Relaxed structures from a DFT study of the reaction HCOOH* → HCO* + OH* on Rh(211) precovered with 1.7 (Cp) per nm²

They can include metastable forms and reference structures, such as a clean host or a free molecule. Learned potentials proposed many of the starting structures, and made any amorphous part.

A slab (C15H15Rh120), relaxed in rev-vdW-DF2 with the first 60 atoms held:
150
Lattice="13.4753 0 0 -2.6951 13.2031 0 0 0 25" pbc="T T F"
Rh 6.738 0 6
Rh -0.27 1.32 6
Rh 6.199 2.641 6
Rh -0.808 3.961 6
Rh 5.66 5.281 6
Rh -1.347 6.601 6
Rh 5.121 7.922 6
Rh -1.887 9.242 6
Rh 4.582 10.562 6
Rh -2.426 11.883 6
Rh 2.156 0.44 6.778
Rh 8.624 1.76 6.778
Rh 1.617 3.081 6.778
Rh 8.085 4.401 6.778
Rh 1.078 5.721 6.778
Rh 7.546 7.042 6.778
Rh 0.539 8.362 6.778
Rh 7.007 9.682 6.778
Rh 0 11.002 6.778
Rh 6.468 12.323 6.778
Rh 11.05 0.88 7.556
Rh 4.043 2.2 7.556
Rh 10.511 3.521 7.556
Rh 3.504 4.841 7.556
Rh 9.972 6.161 7.556
Rh 2.965 7.482 7.556
Rh 9.433 8.802 7.556
Rh 2.426 10.122 7.556
Rh 8.894 11.443 7.556
Rh 1.887 12.763 7.556
Rh 0 0 8.334
Rh 6.468 1.32 8.334
Rh -0.539 2.641 8.334
Rh 5.929 3.961 8.334
Rh -1.078 5.281 8.334
Rh 5.39 6.601 8.334
Rh -1.617 7.922 8.334
Rh 4.851 9.242 8.334
Rh -2.156 10.562 8.334
Rh 4.312 11.883 8.334
Rh 8.894 0.44 9.112
Rh 1.887 1.76 9.112
Rh 8.355 3.081 9.112
Rh 1.347 4.401 9.112
Rh 7.816 5.721 9.112
Rh 0.808 7.042 9.112
Rh 7.277 8.362 9.112
Rh 0.27 9.682 9.112
Rh 6.738 11.002 9.112
Rh -0.269 12.323 9.112
Rh 4.312 0.88 9.89
Rh 10.78 2.2 9.89
Rh 3.773 3.521 9.89
Rh 10.241 4.841 9.89
Rh 3.234 6.161 9.89
Rh 9.702 7.482 9.89
Rh 2.695 8.802 9.89
Rh 9.163 10.122 9.89
Rh 2.156 11.443 9.89
Rh 8.624 12.763 9.89
Rh 6.728 -0.001 10.659
Rh 13.193 1.314 10.662
Rh 6.18 2.632 10.663
Rh 12.648 3.959 10.661
Rh 5.638 5.277 10.657
Rh 12.113 6.601 10.654
Rh 5.101 7.921 10.66
Rh 11.576 9.241 10.662
Rh 4.562 10.562 10.668
Rh 11.037 11.881 10.66
Rh 2.148 0.414 11.42
Rh 8.607 1.744 11.416
Rh 1.598 3.076 11.392
Rh 8.056 4.384 11.397
Rh 1.048 5.729 11.413
Rh 7.526 7.037 11.385
Rh 0.516 8.357 11.424
Rh 6.983 9.689 11.391
Rh -0.025 11.007 11.434
Rh 6.444 12.33 11.418
Rh 11.049 0.877 12.192
Rh 4.047 2.184 12.195
Rh 10.513 3.499 12.196
Rh 3.502 4.854 12.191
Rh 9.97 6.152 12.175
Rh 2.961 7.485 12.188
Rh 9.429 8.812 12.178
Rh 2.425 10.12 12.218
Rh 8.89 11.463 12.198
Rh 1.891 12.759 12.186
Rh 13.471 0.007 13.021
Rh 6.471 1.315 13.035
Rh 12.926 2.636 13.025
Rh 5.92 3.969 13.033
Rh 12.383 5.276 13.036
Rh 5.393 6.61 13.032
Rh 11.847 7.915 13.035
Rh 4.847 9.235 13.038
Rh 11.301 10.571 13.031
Rh 4.314 11.884 13.033
Rh 1.851 1.785 13.666
Rh 8.326 3.11 13.681
Rh 1.32 4.37 13.671
Rh 7.793 5.729 13.69
Rh 7.26 8.349 13.69
Rh 0.237 9.679 13.669
Rh 6.723 10.964 13.681
Rh 8.84 0.429 13.825
Rh 0.746 7.006 13.814
Rh -0.33 12.327 13.896
Rh 3.717 3.513 14.396
Rh 10.172 4.864 14.41
Rh 9.642 7.469 14.411
Rh 9.112 10.075 14.413
Rh 2.145 11.455 14.446
Rh 4.263 0.914 14.473
Rh 10.71 2.208 14.473
Rh 3.174 6.119 14.461
Rh 2.613 8.771 14.471
Rh 8.563 12.722 14.477
C 8.964 0.453 15.985
C 0.881 6.947 15.974
C -0.167 11.689 16.029
C -0.646 13.037 15.983
H 1.003 0.125 16.089
H -0.151 6.7 16.247
C 1.43 8.289 16.248
H -0.81 10.82 16.181
H 7.924 0.241 16.256
C 3.175 0.731 16.314
C 9.562 1.777 16.27
C 1.985 6.004 16.266
C 1.277 11.709 16.349
C 7.337 12.672 16.272
H 0.786 9.119 16.531
C 1.645 13.116 16.516
C 11.245 0.172 16.579
C 10.954 1.605 16.576
H 8.962 2.642 16.556
H 1.808 4.968 16.556
C 3.17 6.753 16.571
C 2.826 8.175 16.568
H 7.122 11.642 16.561
H 3.024 1.716 16.758
H 5.243 0.234 17.034
H 4.069 6.357 17.043
H 1.736 10.938 16.974
H 11.591 2.346 17.059
H 3.434 8.935 17.06
H 9.418 12.942 17.078
